{"compound": "YZr₃C₂S₂", "space_group": "P3m1", "system": "carbon-site nitrogen (NC) (next to 6 Zr), on 1 of 8 sublattice sites", "method": "DFT (PBEsol)", "substitution energy [eV]": -1.65}
{"compound": "PtIn₂", "space_group": "Fm-3m", "system": "platinum-site lead (PbPt), on 1 of 8 sublattice sites", "method": "r2SCAN meta-GGA", "substitution energy [eV]": 2.10}